Simulation summary

tetragonal BaMnSb2 [I4/mmm, no. 139] by r²SCAN => formation energy -0.8 eV atom⁻¹
hexagonal Ba6V2W2O17 [P63/mmc, no. 194] by r²SCAN => formation energy -3.0 eV atom⁻¹
tetragonal CaCuZn2Al4 [P4/mmm, no. 123] by r²SCAN => formation energy -0.3 eV atom⁻¹
tetragonal ZrTi2W2 [I4/mmm, no. 139] by PBE => formation energy 0.0 eV atom⁻¹
tetragonal CaZn2 [I41/amd, no. 141] by PBE => formation energy -0.3 eV atom⁻¹ [experimental value: CaZn2 (Imma): formation enthalpy = -22.5 kcal/mol (298 K)]
LaGaGe [I41md] by r²SCAN => formation energy -0.8 eV atom⁻¹
tetragonal RbLaRu2O7 [P4/mmm, no. 123] by r²SCAN => formation energy -1.8 eV atom⁻¹
RbTcF4 [C2/c] by r2SCAN+rVV10 => formation energy -2.5 eV atom⁻¹
tetragonal NaCo2Se2 [I4/mmm, no. 139] by r²SCAN => formation energy -0.5 eV atom⁻¹
monoclinic BOF [Pc, no. 7], spin-paired calculation by r2SCAN+rVV10 => formation energy -2.7 eV atom⁻¹ [experimental value: B3O3F3 (phase not stated): formation enthalpy = -2454 kJ/mol (298.15 K, solution calorimetry)]
monoclinic Na3CdNi4O8 [C2/m, no. 12] by r²SCAN => formation energy -1.3 eV atom⁻¹
orthorhombic KNaS [Pnma, no. 62] by HSEsol => formation energy -1.2 eV atom⁻¹
RbScTa2O7 [I-4m2] by r²SCAN => formation energy -3.1 eV atom⁻¹
monoclinic CoSeO3·H2O [P21, no. 4] by r2SCAN+U => formation energy -1.1 eV atom⁻¹
Nb2Co2In [P4/mbm] by r²SCAN => formation energy -0.1 eV atom⁻¹
rhombohedral ScWO3 [R3c, no. 161] by r2SCAN+U => formation energy -2.7 eV atom⁻¹
cubic AgI [Fm-3m, no. 225], spin-paired calculation by r2SCAN+rVV10 => formation energy -0.3 eV atom⁻¹ [experimental value: AgI (phase not stated): formation enthalpy = -62 kJ/mol (298 K)]
Hg2SO4 [P2/c] by r2SCAN+rVV10 => formation energy -1.1 eV atom⁻¹ [experimental value: formation enthalpy = -741.99 kJ/mol (298 K)]
LiCrO2 [C2/m] by r2SCAN+U => formation energy -2.4 eV atom⁻¹
Ba3ZrTe5 [P63/mcm] by PBE => formation energy -1.4 eV atom⁻¹
tetragonal GdMg4Tl3 [P4/mmm, no. 123] by r²SCAN => formation energy -0.1 eV atom⁻¹
cubic Hg3MnSe4 [P-43m, no. 215] by r²SCAN => formation energy -0.4 eV atom⁻¹
MnV2O7 [P63/m] by r2SCAN+U => formation energy -2.1 eV atom⁻¹
CsNaH2Se2 [I4/m] by r2SCAN+rVV10 => formation energy -0.8 eV atom⁻¹
He2CoFeF6 [P2/m] by r2SCAN+U => formation energy -1.9 eV atom⁻¹
rhombohedral TiFe7Si2 [R-3m, no. 166] by r2SCAN+rVV10 => formation energy -0.3 eV atom⁻¹
trigonal NaMnNi2P2 [P-3m1, no. 164] by r²SCAN => formation energy -0.6 eV atom⁻¹
tetragonal CsNaCoI4 [I-4, no. 82] by HSE06 => formation energy -1.2 eV atom⁻¹
cubic Ta2ReAl [Fm-3m, no. 225] by r²SCAN => formation energy -0.2 eV atom⁻¹
monoclinic BaNb2O6 [P21/c, no. 14] by PBE => formation energy -2.9 eV atom⁻¹
tetragonal Th3GeO8 [I-42m, no. 121] by r²SCAN => formation energy -3.5 eV atom⁻¹
tetragonal Mo5CoB4 [P4/m, no. 83] by PBE => formation energy -0.4 eV atom⁻¹